crystal	space group	system	theory	remark	result	measured
Cd2Nb5	No. 139	-	PBEsol	-	density of states within about 0.2 eV of the Fermi energy 0.828 states/eV per atom	-
As2O2Se	I4/mmm	-	MACE-MPA-0 (machine-learned potential)	-	lowest zone-center optical phonon frequency (negative if imaginary) -127.7 1/cm	-
Mo3Cr3Si2	No. 148	at 2.5 GPa	r²SCAN	-	unit-cell edge length a 6.639 Å; c lattice constant 16.19 Å; crystallographic density Dx 8.062 g/cm³; mean nearest-neighbor separation 2.356 Å; shortest Cr–X distance (X in the first shell) 2.215 Å; d_max from Cr to its first coordination shell 2.364 Å	-
GaTi8C4	No. 87	-	PBEsol	-	volume per atom 13.0 Å³ per atom	-
PdCo	No. 221	-	mBEEF	doubtful: the run may have ended in a false, metastable or unconverged electronic or spin state	density of states within about 0.2 eV of the Fermi energy 1.894 states/eV per atom; average Fermi velocity 2.003 10⁵ m/s; spin polarisation near the Fermi level -91.48 %; largest on-site spin moment 2.188 μ_B	PdCo (phase not stated): ordered moment = 1.97 μB (for Co, neutron diffraction)
SbICl6	No. 113	-	r2SCAN+D3(BJ)	doubtful	electron band mass 2.76 m_e	-
IrTi	No. 51	-	r²SCAN	-	power reflection coefficient at 589 nm 56.81 %; refractive index at 193 nm 1.102	-
Zr3Pt2NiSi3	P3m1	-	DD-RSH-CAM	-	theoretical band gap 1.06 eV	-
CoW4MoTa6	No. 44	-	r2SCAN+rVV10	-	volume per atom 16.2 Å³ per atom	-
TeCl	No. 2	-	rev-vdW-DF2	doubtful: it relaxed to a cell whose proportions differ from the given one's by over 8%	electron band mass 0.29 m_e	-
2H-copper aluminum oxide	No. 194	+4.5% [1-100]/[0001] shear strain	PBEsol	-	energy relative to the unstrained structure 2.399 meV atom⁻¹; shear stress 1.720 GPa	-
CsCl-type InRh	-	ε_biax = +1% in the (110) plane	HSE06	-	theoretical band gap 0.00 eV	-